Computed values

GGA-PBEsol run on monoclinic Hg1 Se3 Te3 Zn5 (space group Cm, No. 8), neutral vacancy on the Zn sublattice (site 4 of 5), 36-atom cell, chemical potentials of the pure elements finished: ΔEf = 2.23 eV
GGA-PBEsol run on tetragonal Al1 Co2 Ga1 Ni2 Ti2 (space group P4̄m2, No. 115), neutral vacancy on the Al sublattice, 32-atom cell, chemical potentials of the pure elements finished: ΔEf = 3.50 eV
r2SCAN+SOC run on tetragonal Ga1 Ir2 Zn1 (space group P4/mmm, No. 123), neutral Zn-on-Ga antisite defect, 32-atom cell, chemical potentials of the pure elements finished: ΔEf = 0.67 eV
HSE run on tetragonal Au1 Ga1 Sr1 Zn2 (space group I4mm, No. 107), neutral Ga self-interstitial, 25-atom cell, chemical potentials of the pure elements (remark: doubtful: it includes the strain energy of another functional's geometry) finished: ΔEf = 1.43 eV
optB88-vdW run on trigonal Nb1 S2 Se2 W1 (space group P3m1, No. 156), neutral vacancy on the Nb sublattice (next to 6 Se), 48-atom cell, chemical potentials of the pure elements finished: ΔEf = 3.61 eV
HSE run on tetragonal Ba1 Ca2 La1 Ni1 (space group P4/mmm, No. 123), neutral vacancy on the Ba sublattice, 30-atom cell, chemical potentials of the pure elements (remark: doubtful: it includes the strain energy of another functional's geometry) finished: ΔEf = 0.96 eV
PET-OMat-S (machine-learned potential) run on Ba3Pt7Pd2 (space group C2/m), neutral Pt vacancy (7-fold site), 36-atom cell, from the pure elements finished: ΔEf = 1.55 eV
PET-MAD-S 1.6 (machine-learned potential) run on monoclinic Sc2 Te3 (space group C2/m, No. 12), neutral vacancy on the Te sublattice (site 2 of 2), 30-site supercell, μ_Te at the Te-rich limit finished: ΔEf = 2.88 eV
SCAN+rVV10 run on trigonal Al1 Ni1 Ru2 Ti2 (space group P3m1, No. 156), neutral Al-on-Ti antisite defect (next to 3 Al, 3 Ni, 5 Ru and 3 Ti), 36-atom cell, chemical potentials of the pure elements (remark: doubtful: it includes the strain energy of another functional's geometry) finished: ΔEf = -0.48 eV
r²SCAN run on TiCr2Mn (space group F-43m), neutral Cr-on-Ti antisite, 32-atom cell, from the pure elements finished: ΔEf = 0.33 eV
PET-OMat-S (machine-learned potential) run on HfZr4C4 (space group I4/m), neutral Zr vacancy, 36-atom cell, from the pure elements finished: ΔEf = 6.56 eV
r²SCAN run on PdNi2Sn4 (space group R-3m), neutral Sn-on-Pd antisite, 28-atom cell, from the pure elements (remark: doubtful) finished: ΔEf = 1.53 eV